Compound, System, Theory, Remark, Initial-state Zn 1s core-level binding energy shift relative to the Zn average in the defect-free film [eV], Defect-induced initial-state shift in the Zn 1s binding energy of the same atom [eV]
amorphous InGaZnO4 with a low mass density of 5.53 g cm⁻³, "Zn atom (bonded to 5 O; 3.82 Å from the defect) at interstitial H (charge +1; as a hydroxyl; nearest metals Zn at 2.4 Å, Ga at 2.6 Å, Ga at 2.6 Å, In at 3.1 Å and Zn at 3.2 Å)", r2SCAN meta-GGA, "not checked against measurements; a learned potential made the glass; without the cell's charged background, about 0.2 eV higher per unit of positive charge; with the core hole its sign may differ", -0.40, 0.06